First-principles data

formula  space group  functional  elastic constant C44 [GPa]  Poisson's ratio (Hill average)  longitudinal speed of sound in a polycrystal [km/s]  transverse speed of sound in a polycrystal [km/s]  elastic Debye temperature [K]
rhombohedral CdPbSeTe  R3m  PET-MAD-S 1.6 (machine-learned potential)  18.10  0.333  3.059  1.532  167.1